First-principles data

formula & case & theory & remark & activation energy of the vacancy hop relative to Ir's own (barrier difference less binding) [eV] \\
\hline
Al substituting for Ir in amorphous Ir₄₅Ta₅₅ & average over sites & r2SCAN & this method missed its lab check; a learned potential made the glass; only 2 sites gave a value; sites were chosen for an easy hop of the host's atom & 0.19 \\